DFT results

PBEsol on r2SCAN+rVV10 geometries predicts that a vacuum-separated HfO2 (101) slab containing 6 cation planes and constructed from the tetragonal structure (space group P42/nmc) (hkl with respect to a = 3.6 Å, b = 3.6 Å, c = 5.2 Å, both faces with 2 adsorbed H2O, 2 Y on Hf sites and 1 O vacancy per 45 Å² supercell, dopants at the film centre) (remark: not checked against measurements; the doped film is only metastable) has an E_sol vs. Y2O3 (bixbyite, consumed) and HfO2 (monoclinic, released) of -0.398 eV per Y.